First-principles data

formula  space group  system  theory  remark  DFT-RPBE potential of zero charge (pzc) [V]  Cdl (RPBE) [μF/cm²]
NiGeSb  Pbca  -  RPBE  on (010)  -0.40  15.3
In2BiTe  R-3m  face: (1 0 4)  RPBE  on (10−14)  -0.59  15.4